DFT results

formula  symmetry  case  method  remark  result  experimental value
orthorhombic CuNaSr  #63  -  fully quasi-harmonic phonons in HSE06 (with r²SCAN's k-mesh correction)  -  HSE06 fully quasi-harmonic mean linear CTE at 300 K 39.1 ppm/K  -
monoclinic Ca(BrO3)2·H2O  #14  -  r²SCAN0  without LO-TO splitting  maximum zone-center phonon frequency (no LO-TO splitting) 3803 1/cm  -
rhombohedral AuCrS2  #166  -  DFT-r2SCAN  -  inverse absorption coefficient α⁻¹ at 30.4 nm from time-dependent density functional theory 26.5 nm; inverse absorption coefficient α⁻¹ at 58.4 nm from time-dependent density functional theory 9.9 nm; 30.4 nm reflectivity calculated with time-dependent DFT 0.43 %; 58.4 nm reflectivity calculated with time-dependent DFT 12.8 %  -
BaCuInF7  C2/c  -  DFT-r2SCAN  -  density 5.23 g/cc; energy relative to the most stable decomposition products 9 meV atom⁻¹; cohesive energy (E_coh) 4.38 eV/atom  -
rhombohedral calcium zirconium borate (CaZr(BO3)2)  #148  -  DFT-r2SCAN  -  theoretical Kane energy parameter of the lowest vertical band-to-band transition 0.22 eV  -
tetragonal Pd6SbSn  #123  -  DFT-r2SCAN  -  magnetization M 0.00 μB per atom  -
orthorhombic lead(II) zirconate (PbZrO3)  #38  -  DFT-r2SCAN  -  heat of formation -2.71 eV/atom  -
hexagonal chromium gallium carbide (Cr2GaC)  #194  -  DFT-r2SCAN  -  density 6.50 g/cc; energy relative to the most stable decomposition products -40 meV atom⁻¹; cohesive energy (E_coh) 4.46 eV/atom; DOS(EF) 0.37 per eV per atom  density 6.81 g/cm³ (theoretical density from lattice parameters)
hexagonal potassium metaplumbate (K2PbO3)  #193  -  DFT-r2SCAN  -  shear modulus of elasticity 34 GPa; Young's modulus 87 GPa  -
monoclinic niobium dioxide fluoride (NbO2F)  #9  (010) surface  DFT-r2SCAN  -  ionization energy 8.15 eV  -
monoclinic tetraarsenic pentasulfide (As4S5)  #4  -  DFT-r2SCAN  -  r2SCAN high-frequency relative permittivity 5.90  -
rhombohedral AlPSZn  #160  -  DFT-r2SCAN  -  density 3.22 g/cc; energy relative to the most stable decomposition products -8 meV atom⁻¹; cohesive energy (E_coh) 3.72 eV/atom  -
κ-BMo4Zr9  -  -  DFT-r2SCAN  -  heat of formation -0.13 eV/atom  -
rhombohedral As2K4Zn  #166  -  HSE06+D3  -  theoretical lowest direct bandgap 1.60 eV; density 2.58 g/cc; energy relative to the most stable decomposition products 10 meV atom⁻¹  -
hexagonal BiSc2Se  #187  -  r²SCAN+rVV10  -  volume 23.9 A^3/atom  -
Sr3CuMnO6  C2/c  -  r²SCAN+U  -  volume 13.2 A^3/atom  -